{"formula": "BiCaLi", "sg": "Pnma, no. 62", "xc": "r2SCAN+rVV10", "elongation of the equilibrium crystal habit": 1.05, "ECS flatness": 1.01, "fractional area of the dominant set of symmetry-equivalent faces on the Wulff polyhedron [%]": 23, "⟨γ⟩_Wulff [J m⁻²]": 0.776, "formation energy of a 5 nm nanoparticle [eV per atom]": -0.812, "equilibrium crystal shape (ECS) sphericity Ψ": 0.95}
{"formula": "CaPr₂Te₄", "sg": "P2/m, no. 10", "xc": "HSE06", "remark": "4f levels left out", "calculated minimum vertical gap between the valence and conduction bands [eV]": 1.07, "calculated energy gap including spin-orbit interaction [eV]": 0.80}
{"formula": "PNF2", "sg": "Cmc21", "case": "Si on P's site", "xc": "the study of a defect (r2SCAN+rVV10, against HSE06's band edges, with one trapped carrier's self-interaction removed)", "E_form (mid-gap Fermi level, growth conditions favoring the defect) [eV]": 1.94}
{"formula": "ordered ZnSe₀.₅S₀.₅", "sg": "P-4m2, no. 115", "case": "NM calculation", "xc": "r²SCAN", "density [g cm⁻³]": 4.76, "atomisation energy per atom [eV per atom]": 3.01}
{"formula": "CaPd₆Sc₅", "sg": "P4/mmm, no. 123", "xc": "r²SCAN", "bulk modulus [GPa]": 103}
{"formula": "MgO₄Ti₂", "sg": "Cmcm, no. 63", "case": "NM calculation", "xc": "r²SCAN", "calculated band gap [eV]": 0.0}
{"formula": "GeO₂Sr", "sg": "Pmmn, no. 59", "xc": "r2SCAN+rVV10", "bulk modulus [GPa]": 45}
{"formula": "(210)-oriented olivine-type Ca₂Se₄Si surface", "xc": "r²SCAN", "specific surface energy [J m⁻²]": 0.6}
{"formula": "CrO₆TeY", "sg": "P-31c, no. 163", "xc": "HSE06", "calculated minimum vertical gap between the valence and conduction bands [eV]": 4.64}
{"formula": "(10-1)-oriented SSe₂Zr₂ surface", "sg": "P2₁/m, no. 11", "xc": "r2SCAN+D4", "WF [eV]": 4.1}
{"formula": "(211)-oriented InRbTe₂ surface", "sg": "I4/mcm, no. 140", "xc": "r2SCAN+rVV10", "specific surface energy [J m⁻²]": 0.3}
{"formula": "BiS₃Sc", "sg": "Pnma, no. 62", "xc": "r2SCAN+rVV10", "electron band mass [m_e]": 0.42}